Simulation summary

| formula | space group | case | functional | result |
|---|---|---|---|---|
| barium copper phosphide (BaCu2P4) | Fddd | (010) surface plane, top layer 2 P, then BaCu2 | r²SCAN | perpendicular relaxation of the outermost phosphorus atoms away from the slab's central plane 0.04 Å |
| manganese rhodium silicide (MnRhSi) | Pnma | (001) surface plane, top layer Mn, then Si | r²SCAN | perpendicular relaxation of the outermost manganese atoms away from the slab's central plane -0.17 Å |